First-principles data

1. P-doped silica glass (PSG, atomic P/Si = 1/8, Si32P4O74 supercell), reaction Si-O + NH3 → Si-NH2 + H-O of one molecule with one Si-O bond, cleavage of one 1.65 Å bond chosen for a low-lying transition state, between an attacked Si bonded to 4 O and a leaving O bonded to 1 P and 1 Si with a bond angle of 153°: transition-state theory on r2SCAN+rVV10 (remark: not checked against measurements; the glass is a bond-switching model; the highest of 2 saddles; rough, as the saddle's unstable mode wasn't resolved; no tunnelling or back reaction) log10(A/s⁻¹) at 25 °C (ZPE term included in A) 14.3, intrinsic rate constant at 400 °C with the molecule in place at the bond (log10 of the value in s⁻¹) 6.1, log₁₀ k_eff (effective rate per bond in s⁻¹, equilibrium with 1 bar gas, 400 °C) 1.3, log10(A/s⁻¹) at 400 °C (ZPE term included in A) 13.9, intrinsic rate constant at 900 °C with the molecule in place at the bond (log10 of the value in s⁻¹) 9.4, log₁₀ k_eff (effective rate per bond in s⁻¹, equilibrium with 1 bar gas, 900 °C) 3.1
2. a-SiCN:H with 39 at.% H (modeled as Si36N22C28H54), reaction Si-C + H2S → Si-SH + H-C of one molecule with one Si-C bond, one bond chosen as representative, 1.9 Å long, coordination 1 N + 3 C at the attacked Si and 1 H + 3 Si at the leaving C, angles to the bond at that C 104°, 110°, 121°: transition-state theory on r2SCAN+rVV10 (remark: not checked against measurements; the glass is a bond-switching model; no tunnelling or back reaction) log10(A/s⁻¹) at 25 °C (ZPE term included in A) 14.2, intrinsic rate constant at 400 °C with the molecule in place at the bond (log10 of the value in s⁻¹) -1.2, log₁₀ k_eff (effective rate per bond in s⁻¹, equilibrium with 1 bar gas, 400 °C) -17.3, log10(A/s⁻¹) at 400 °C (ZPE term included in A) 13.6, intrinsic rate constant at 900 °C with the molecule in place at the bond (log10 of the value in s⁻¹) 4.9, log₁₀ k_eff (effective rate per bond in s⁻¹, equilibrium with 1 bar gas, 900 °C) -7.7